Calculations on In3 cluster adsorbed on clean RuAl(110) (lowest form found, unreacted with the surface) with r2SCAN+rVV10 (remark: this method missed its lab check; the program warned about an electronic state; the slab's magnetism may be an artefact) yield an average adatom–adatom binding energy per atom of the cluster, isolated-adatom reference (positive = attractive) of 0.04 eV, an E_detach (one atom to an isolated adatom) of 0.05 eV and an E_b/n relative to isolated gas-phase atoms (positive = bound) of 3.56 eV.
Calculations on SiMe3(NMe2) adsorbed on bare zinc-blende ZnS(110) (coverage 0.82 per nm², intact) with RPBE-D3//r2SCAN+rVV10 (remark: the same calculation in r2SCAN+rVV10 missed its lab check) yield an electronic adsorption energy ΔE_ads, exothermic negative of -1.00 eV.
Calculations on the aqueous cleavage of the Si-O bond of Si(CH2CH2CF3)(OH)2-OSiH3 (a cluster model of a low-k film or a silane's monolayer) by HF (3 further explicit waters, etchant at 1 mol/L, an alternative to the lowest path found, associative path) with ωB97M-V/C-PCM//B3LYP-D4 (remark: this method missed its lab check) yield a Δ‡G at 25 °C (greatest increase from the reactants or any preceding local minimum) of 77.6 kJ mol⁻¹.
Calculations on the C-Mg pair (CAl–MgAl) in alpha-Al2O3 (R-3c, no. 167) (charge +2, spin 1, about C1 symmetry, nucleus: Mg with 6 O at 1.94 to 2.25 Å, part of the defect, 1.97 Å from the atom with the most spin) with PBEsol on HSE06 geometries yield a ∫(ρ↑ − ρ↓) dV over the atom's Voronoi cell of -0.001 electrons.
With HISS, we obtain for a gallium vacancy near the interface of SiO2 with the two polar faces of GaN (3.3 Å into the GaN from interface 1, the Ga face, (0001), of GaN against SiO2, at a site bonded to 4 N, Fermi level at the VBM of GaN, against α-Ga) (remark: one site in one model; the defect moves or rebonds away from this site; not converged with the cell's size; a hybrid's energy for a metal is a doubtful reference; not checked against measurements) a formation energy, charge state +4 of 4.43 eV.
With r²SCAN, we obtain for C on O's site next to La on Hf's site in HfZrO4 (Pc) (an ordered alloy, in its lowest form at each charge) (remark: not checked against measurements) a V_rel (q = +1, E_F = VBM) of 16.9 Å3, a relaxation volume in charge state +1 with the Fermi level at the conduction band minimum of 19.0 Å3, a linear strain dependence of the formation energy under in-plane biaxial tension on (001), defect charge +1, Fermi level pinned at the valence band edge of -418 meV/% and a strain coefficient of the formation energy for uniaxial stress along [100], tension positive, charge state q = +1, E_F = VBM of -249 meV/%.
With harmonic transition-state theory on r2SCAN+rVV10//rev-vdW-DF2, we obtain for the reaction N2H4* → 2 NH2* on Mo(110) precovered with 6.2 I per nm² (1.12 nm² cell) (remark: the same calculation in rev-vdW-DF2 missed its lab check on clean surfaces' barriers; only an estimate, as no saddle converged) a log10(k_1/s⁻¹), forward step, T = 200 °C of 5.4, a log10(k_1/s⁻¹), forward step, T = 300 °C of 6.9, a log10(k_1/s⁻¹), forward step, T = 400 °C of 7.9 and a log10 of the reverse rate coefficient in s⁻¹ per surface site at 300 °C, for unit coverages of the reacting species of -16.1.
Calculations on the abstraction reaction Ga(C2H5)3 + Cl → Ga(C2H4)(C2H5)2 + HCl in the gas phase with ωB97X-D3(BJ) yield a Hirshfeld partial charge on the Ga atom of the first product of 0.42 e, a d(Cl–H) of the new bond in the second product of 1.28 Å, a Mayer bond order of the new Cl-H bond in the second product of 0.99 and a Hirshfeld charge on Cl in the second product of -0.13 e.
With r²SCAN, we obtain for an O atom (bonded to 1 Ga and 2 Zn; 3.17 Å from the defect) at interstitial H (charge +1; as a hydroxyl; nearest metals Ga at 2.4 Å, Zn at 2.4 Å, Ga at 3.0 Å, Zn at 3.1 Å and Zn at 3.5 Å) in amorphous Ga-Zn oxide (Ga:Zn = 1:1) (remark: not checked against measurements; a learned potential made the glass; without the cell's charged background, about 0.2 eV higher per unit of positive charge; with the core hole its sign may differ) an initial-state O 1s core-level binding energy shift relative to the O average in the defect-free film of -0.03 eV and an O 1s binding energy shift without final-state effects, relative to the same atom in the absence of the defect of -0.01 eV.
Calculations on the band of the Zr-O stretch of OH bonded to Zr (the lower in wavenumber of 2 such; 2 modes per cell) at the reacting site before the step Zr-O-H* + Hf(NMe2)4 → Zr-O-Hf(NMe2)3* + HNMe2 (earlier: ZrCl4 binds at O-H and loses Cl as HCl, then H2O replaces the grafted group's Cl with OH, releasing HCl (three times)) on hydroxylated (101) face of α-cristobalite SiO2 with 4.9 OH nm⁻² present as single silanols (1.6 nm² cell) with PBEsol (remark: not checked against measurements; less sure, as it couples to atoms that were held; rough, from few k-points) yield an infrared band strength per cell, summed over the two in-plane axes of 520 km/mol.
Calculations on a vacancy of Si in ZrSiO4 (I41/amd) (net spin 1 μB at charge -1 and 0 μB at charge -2, in a metastable form at charge -2) with HSE06 (remark: one charge is never the lowest (negative U); such energies were too low in their lab check) yield a vertical optical emission energy, conduction band to defect, charge -1 before capture of 0.97 eV, a vertical optical transition energy for electron ionization at q = -2 of 4.87 eV, a vertical emission energy for radiative capture of a hole by the defect in charge state -2 of 1.59 eV and a vertical absorption energy for exciting a valence band electron to the defect at charge -1 of 5.49 eV.
With ωB97M-V/SMD//B3LYP-D4 with 12 explicit outer waters, we obtain for the formation of [Ir(C3H4N2)(H2O)5]³⁺ from [Ir(H2O)6]³⁺ and C3H4N2 in water with loss of H2O (ligand, in any protonation state: pyrazole) (remark: this method missed its lab check; the method's mean absolute error on like measurements is 2.5 log units) a log10 of the complex formation constant at 25 °C of 10.1 and a standard reaction Gibbs energy at 25 °C of -57.4 kJ mol⁻¹.
Calculations on a surface Hf atom (bonded to 6 O, and to F of the adsorbate; 1.6 Å below the adsorbate-free surface's top heavy atom; one of 3 alike) beside the adsorbed product of the step WF5* → WF4* + F* (earlier: WF6 dissociates at its bond to F) on pristine monoclinic HfO2(-111) (coverage 0.76 per nm²) with PBEsol ΔSCF on r2SCAN+rVV10 geometries (remark: its lab check passed, but had no case like this; its calibration, in a metal, may not carry over; the product may have lower forms; less sure for a transition metal in a compound) yield a binding energy E_b of the hafnium 4f7/2 level with respect to the vacuum level of the surface without adsorbates (calibrated to one measured line) of 21.46 eV.
Calculations on F_O in amorphous In-Ga-Zn-O (In:Ga:Zn = 1:4:1) (mean over sites) with HISS (remark: a learned potential made the glass; not checked against measurements; a lower hop is often missed; one hop doesn't show how mobile it is) yield a minimum E_a for a single F hop (q = +1) of 1.66 eV.
With rev-vdW-DF2, we obtain for SiHI2 adsorbed on Ni/Si-terminated NiSi(111) precovered with 5.2 I per nm² (1.16 nm² cell) (remark: this method missed its lab check on clean surfaces; the layer rearranges into a higher form than its reference, and a lower one may exist; an adsorbed state may be short-lived) a ΔE_form with HI, SiH4 and H2 gases as the energy reference of -1.59 eV and a ΔΔE_ads vs. clean surface (positive = weaker binding) of 1.20 eV.
Calculations on the reaction Mo(NH)Br4* → Mo(HBr)NBr3* on Mo/N-terminated β-Mo2N(001) with harmonic transition-state theory on optB88-vdW//rev-vdW-DF2 (remark: the same calculation in rev-vdW-DF2 missed its lab check on barriers; no saddle was found on the path) yield a log10(k_1/s⁻¹), forward step, T = 200 °C of -1.9, a log10(k_1/s⁻¹), forward step, T = 300 °C of 1.1, a log10(k_1/s⁻¹), forward step, T = 400 °C of 3.2 and a log10(k_rev/s⁻¹) at 300 °C of 10.6.
With HSE06 on r2SCAN+rVV10 geometries, we obtain for ZrO2 in the polar orthorhombic Pca2_1 structure with Se substituted on 3.12% of the anion sites (stress-free, Zr32O62Se2 cell, uniform polarization reversal with oxygen crossing the cation planes, through Pbcm) (remark: not checked against measurements) a barrier height for polarization switching of 98.6 meV per formula unit.
Calculations on a substitutional Be impurity at the Mg site (BeMg) in tetragonal ordered Mg0.5Zn0.5Se (P-4m2, no. 115) (an ordered alloy, with the pure elements as reservoirs) with r2SCAN+rVV10 with HSE06 band edges (remark: not checked against measurements) yield a formation energy with the Fermi level at midgap of 1.24 eV and an energetically most favorable charge state, Fermi level halfway between VBM and CBM of 0.00 e.
Calculations on the surface reaction HCOOH* → CHOH* + O* over Ru(0001) at a Me-amd coverage of 3.1 per nm² (1.59 nm² cell, Me-amd: N,N'-dimethylacetamidinate) with harmonic transition-state theory on RPBE//rev-vdW-DF2 (remark: the reactant is unbound in this method, so this means little) yield a log10(k_1/s⁻¹), forward step, T = 200 °C of -2.2, a log10(k_1/s⁻¹), forward step, T = 300 °C of 0.2 and a log10(k_1/s⁻¹), forward step, T = 400 °C of 1.9.
With r²SCAN, we obtain for an O atom (bonded to 2 In and 1 Ga; 3.76 Å from the defect) at interstitial H (charge +1; as a hydroxyl; nearest metals In at 2.5 Å, In at 2.5 Å, In at 2.8 Å, In at 3.0 Å and In at 3.3 Å) in amorphous multicomponent oxide with In, Ga and Zn cations in a mole ratio of 4:1:1 (remark: such values missed their lab check; a learned potential made the glass) a nuclear quadrupole coupling constant C_Q of ¹⁷O of 5.87 MHz and a η_Q of 0.28.
With HSE06, we obtain for oxygen vacancy near the SiO2/Ge(001) interface (5.3 Å into the amorphous SiO2 from interface 2, at a site bonded to 2 Si) (remark: one site in one model) a net spin polarization N↑ − N↓ in charge state 0 of 0.00 μB and a minimum Si–Si distance across the vacancy (q = 0) of 2.33 Å.
Calculations on the reaction MoBr4* + SiI3* → MoBr3* + SiBrI3* on Mo/Si-terminated tetragonal MoSi2(110) with RPBE//rev-vdW-DF2 (remark: this method puts whole depositions too far uphill) yield a reaction energy for separately adsorbed reactants and products of 0.90 eV.
Calculations on La,V-codoped polar orthorhombic ZrO2 (Pca2₁) with 3.12% La and 3.12% V on the cation sites (stress-free, one quasi-random Zr30LaVO64 cell, single domain, axis 1 the long one and 3 along the polarization as counted from fluorite) with r2SCAN+rVV10 (remark: not checked against measurements) yield an elastic stiffness constant C11 of 305 GPa, an elastic stiffness constant C22 of 365 GPa, an elastic stiffness constant C33 of 356 GPa, an elastic stiffness constant C23 of 123 GPa, an elastic stiffness constant C13 of 92 GPa and an elastic stiffness constant C12 of 119 GPa.
With ωB97M-V/SMD//B3LYP-D4 with 12 explicit outer waters, we obtain for the binding of C6H6NO6³⁻ to [Ce(H2O)8]³⁺ in water to give [Ce(C6H6NO6)(H2O)5] and 3 H2O (ligand, in any protonation state: nitrilotriacetate) (remark: this method missed its lab check; the method's mean absolute error on like measurements is 2.5 log units) a log10 of the complex formation constant at 25 °C of 15.7 and a standard reaction Gibbs energy at 25 °C of -89.6 kJ mol⁻¹.